{"compound": "C3H12AlN", "space_group": "R3m", "system": "under biaxial strain of +1.2% in the (11-20) plane", "method": "r2SCAN+D3(BJ)", "average electron effective mass [m0]": 1.60}
{"compound": "Mg2Lu2O5", "space_group": "P6_3/mmc", "method": "PBEsol", "εs": 16.0}
{"compound": "WMo2O8", "space_group": "P-3m1", "method": "LDA", "electronic density of states near the Fermi level (within about 0.4 eV) [states/eV per atom]": 0.279}
{"compound": "CaTl2As2", "space_group": "P6_3/mmc", "method": "PBEsol", "c33 [GPa]": 75.47, "c44 [GPa]": 18.98, "Voigt-Reuss-Hill Poisson ratio ν_VRH": 0.275, "speed of sound (longitudinal, polycrystalline) [km s⁻¹]": 3.212, "aggregate shear-wave velocity VS [km s⁻¹]": 1.791, "elastic Debye temperature θD [K]": 195.9}
{"compound": "DyFe3B2", "space_group": "P6/mmm", "method": "PET-OMat-S (machine-learned potential)", "cell volume per atom [Å³ per atom]": 11.2}
{"compound": "MnFeCo3Pt3", "space_group": "P4mm", "method": "optB88-vdW", "magnetic moment per atom [Bohr magnetons per atom]": 1.39}
{"compound": "Zr3TiC2Sn2", "space_group": "P3m1", "method": "PBEsol", "bulk modulus B [GPa]": 140}
{"compound": "C3H6N10Se3", "space_group": "P1", "system": "at 2 gigapascals", "method": "HSE06+D3(BJ)", "calculated minimum direct energy gap [eV]": 1.001}
{"compound": "Na2Ta2Se3S", "space_group": "P3m1", "system": "under biaxial strain of -1% in the (0001) plane", "method": "SevenNet-l3i5 (machine-learned potential)", "cell volume per atom [Å³ per atom]": 19.9}
{"compound": "Ta2Ir5RuGe4", "space_group": "I4/mmm", "method": "HISS", "cell volume per atom [Å³ per atom]": 14.3}
{"compound": "AgSbTe2", "space_group": "R-3m", "method": "PBEsol", "electronic density of states near the Fermi level (within about 0.2 eV) [states/eV per atom]": 0.272, "⟨vF⟩ [10⁵ m/s]": 7.155, "Voigt–Reuss–Hill shear modulus [GPa]": 21.39, "VRH-averaged elastic modulus E [GPa]": 57.50, "energy relative to the Cmmm phase [meV/atom]": -80.07, "Voigt-Reuss-Hill Poisson ratio ν_VRH": 0.344}
{"compound": "BaCuTeO6", "space_group": "P-31c", "method": "MACE-MPA-0 (machine-learned potential)", "ΔEf [eV per atom]": -1.44}
{"compound": "Hf3Ti3CoSeS", "space_group": "P-6", "method": "LDA", "cell volume per atom [Å³ per atom]": 15.5}
{"compound": "LiCa2AgCl6", "space_group": "R3", "method": "HSE06", "calculated VBM–CBM gap [eV]": 5.27}
{"compound": "Zr2ZnAl", "space_group": "Pmmm", "method": "HSE06", "bulk modulus B [GPa]": 106}
{"compound": "Ta2Ir", "space_group": "I4/mmm", "system": "+2% uniaxial strain along [001]", "method": "PBEsol", "electronic density of states near the Fermi level (within about 0.2 eV) [states/eV per atom]": 0.887, "⟨vF⟩ [10⁵ m/s]": 4.156, "E(ε) − E(0) [meV/atom]": 5.131, "uniaxial normal stress (compression negative) [GPa]": 5.346}
{"compound": "LiScSn2O6", "space_group": "R3", "method": "G0W0+BSE", "n_BSE(589 nm)": 2.184}
{"compound": "TaVSi6C8", "space_group": "Pm", "system": "under uniaxial strain of +3% in the [100] direction", "method": "TM", "electronic density of states near the Fermi level (within about 0.4 eV) [states/eV per atom]": 0.223, "spin polarisation in the vicinity of the Fermi level [%]": 1.11, "max. atomic spin moment ms [μB]": 0.549}
{"compound": "Ni3Co3Ga2", "space_group": "Pmmm", "method": "PBEsol", "cell volume per atom [Å³ per atom]": 11.0}
{"compound": "Pb5HgSe6", "space_group": "C2/m", "method": "HSE06", "cell volume per atom [Å³ per atom]": 28.5}
{"compound": "Zn2HgSe3", "space_group": "P1", "method": "DD-r2SCANH", "calculated VBM–CBM gap [eV]": 1.10}
{"compound": "LaNiSb", "space_group": "P6_3/mmc", "method": "PBEsol", "cell volume per atom [Å³ per atom]": 23.0}
{"compound": "A15 V3Ge", "method": "TM", "electronic density of states near the Fermi level (within about 0.2 eV) [states/eV per atom]": 1.495}
{"compound": "ordered Sr1.5Ca1.5Sn5", "space_group": "C2", "method": "r2SCAN+SOC", "remark": "doubtful: it includes the strain energy of another functional's geometry", "ΔEf [eV per atom]": -0.58}